Computed values

Ga₄P₃As (space group Pm), Si_Ga center (site 1 of 4), on 1 of 16 sublattice sites by AM05 (remark: doubtful: it includes the strain energy of another functional's geometry) → substitution energy 0.8 eV
TaMoSiC3 (space group P3m1), N substituting for C (next to 3 Mo and 1 Ta), 1 in 12 by DFT-r2SCAN → substitution energy -1.5 eV
SrBiAs (space group C2/c), Ba_Sr center, on 1 of 10 sublattice sites by DFT-r2SCAN (remark: doubtful: the cells may differ in a second way, such as a distortion that only some of them made, so their differences needn't come from the stated change) → substitution energy -0.2 eV
Sr₆TaO₈ (space group Fm3̄m), Pb_Sr center, on 1 of 12 sublattice sites by DFT-HSE06 → substitution energy 2.2 eV
Y5ScN6 (space group C2/m), In substituting for Y (site 3 of 3), 1 in 15 by OFR2 (remark: doubtful: it includes the strain energy of another functional's geometry) → substitution energy 4.0 eV
Y₄Ru₃Rh (space group P4/mmm), Co_Ru center (site 2 of 3), on 1 of 12 sublattice sites by DFT-PBEsol → substitution energy 0.3 eV
Ti2Ni (space group Fd-3m), Ag substituting for Ni, 1 in 8 by DFT-HSE06 → substitution energy 1.7 eV
SrPd₁₂ (space group Immm), Cu_Pd center (site 2 of 3), on 1 of 24 sublattice sites by DFT-HSE06 → substitution energy -0.3 eV
Zr₃Ir (space group C2), Co_Ir center, on 1 of 8 sublattice sites by PET-OMat-S (machine-learned potential) → substitution energy 1.5 eV
AlB2-type scandium diboride (space group P6/mmm), O_B center, on 1 of 16 sublattice sites by DFT-PBEsol → substitution energy -0.6 eV
Ag₃PSe₄ (space group Pmn2₁), Te_Ag center (site 1 of 2), on 1 of 12 sublattice sites by DFT-PBEsol → substitution energy 0.8 eV
Ba₂HgSbBi (space group Cmc2₁), Ge_Sb center, on 1 of 6 sublattice sites by DFT-r2SCAN (remark: doubtful) → substitution energy 1.5 eV
Ba₂MgAl₂As₄ (space group P1̄), Ag_Mg center, on 1 of 4 sublattice sites by optB88-vdW (remark: doubtful: it includes the strain energy of another functional's geometry) → substitution energy 1.7 eV
Cu3Sn (space group I4/mmm), Ni substituting for Cu (site 2 of 2), 1 in 24 by DFT-r2SCAN → substitution energy -0.4 eV
BaCu2O4 (space group I41/a), Cl substituting for O, 1 in 16 by MS0 (remark: doubtful: it includes the strain energy of another functional's geometry) → substitution energy 1.2 eV
Na₂BaMgP₂O₈ (space group P3̄), N_O center (5-fold site), on 1 of 24 sublattice sites by DFT-PBEsol → substitution energy 5.4 eV